Calculated properties

Compound, Symmetry, Case, Functional, Remark, Result
Nb3V3GaGe, R3, -, PET-OMAD-S (machine-learned potential), -, frequency of the lowest Γ-point optical mode (negative values denote imaginary frequencies) 112.7 cm^-1
Ga2PAs, P3m1, -, PBEsol, -, frequency of the lowest Γ-point optical mode (negative values denote imaginary frequencies) 50.46 cm^-1
CrCo3, R-3m, -, PET-OMat-S (machine-learned potential), -, frequency of the lowest Γ-point optical mode (negative values denote imaginary frequencies) 104.7 cm^-1
WVSi, I4mm, -, PET-OMat-S (machine-learned potential), -, frequency of the lowest Γ-point optical mode (negative values denote imaginary frequencies) 193.6 cm^-1
Sn3Zn2S5, I4/mmm, -, SevenNet-l3i5 (machine-learned potential), -, frequency of the lowest Γ-point optical mode (negative values denote imaginary frequencies) -111.6 cm^-1
hexagonal close-packed elemental ruthenium, -, biaxially strained by +0.5% in the (0001) plane, GFN1-xTB (tight binding), -, frequency of the lowest Γ-point optical mode (negative values denote imaginary frequencies) 157.0 cm^-1
Ga2AlP3, I-4m2, "+1.5% biaxial strain in the (001) plane, other dimensions held", GFN1-xTB (tight binding), -, frequency of the lowest Γ-point optical mode (negative values denote imaginary frequencies) 87.78 cm^-1
Th2Ag, I4/mcm, -, r2SCAN, -, frequency of the lowest Γ-point optical mode (negative values denote imaginary frequencies) 54.85 cm^-1
NaTi2CAs, P4mm, on the lattice of NaTi2CP, MACE-MPA-0 (machine-learned potential), -, frequency of the lowest Γ-point optical mode (negative values denote imaginary frequencies) 116.0 cm^-1
Ni2TeO, P4/mmm, -, CHGNet 0.3.0 (machine-learned potential), not the ground state, frequency of the lowest Γ-point optical mode (negative values denote imaginary frequencies) -320.2 cm^-1
AuIn3, Immm, -, MACE-MPA-0 (machine-learned potential), -, frequency of the lowest Γ-point optical mode (negative values denote imaginary frequencies) 23.74 cm^-1
RbPb2PBr2, P-6m2, -2% biaxial strain in the (0001) plane, r2SCAN, -, frequency of the lowest Γ-point optical mode (negative values denote imaginary frequencies) 39.44 cm^-1
MgSnGe2N4, Cm, -, PET-MAD-S 1.6 (machine-learned potential), -, frequency of the lowest Γ-point optical mode (negative values denote imaginary frequencies) -108.0 cm^-1
lead zirconate titanate 50/50, Pmm2, -, MACE-MPA-0 (machine-learned potential), -, frequency of the lowest Γ-point optical mode (negative values denote imaginary frequencies) 37.40 cm^-1
In2Ga3As5, I-4m2, +2.25% uniaxial strain along [110], PBEsol, -, frequency of the lowest Γ-point optical mode (negative values denote imaginary frequencies) 45.09 cm^-1
Na4B2O5, C2/c, -, PBE, -, frequency of the lowest Γ-point optical mode (negative values denote imaginary frequencies) 78.34 cm^-1; mean high-frequency relative permittivity 2.437; long-wavelength index of refraction (isotropic average) 1.561